Task: estimate the DFT (r2SCAN) result for the (100) surface of TiRuAgAl in I-4m2 (7.5 Å film).
Answer: work function 4.2 eV

Task: estimate the DFT (r2SCAN) result for V4Fe5Ga in P4/mmm (remark: doubtful).
Answer: lattice constant a 2.958 Å, lattice constant c 14.40 Å, density 7.280 g/cm³, mean distance to the nearest neighbour 2.517 Å and shortest distance between two atoms 2.474 Å

Task: estimate the r²SCAN+SOC result for the La2Sr(110) surface in #139 (13.2 Å thick).
Answer: surface energy 0.6 J/m2

Q: What does DFT (r2SCAN) give for Ag3Au2Ni4 in #12?
A: The lattice constant a is 8.360 Å, the lattice constant b is 3.900 Å, the lattice constant c is 8.143 Å, the density is 12.32 g/cm³, the mean distance to the nearest neighbour is 2.656 Å and the β of the conventional cell is 104.7 °.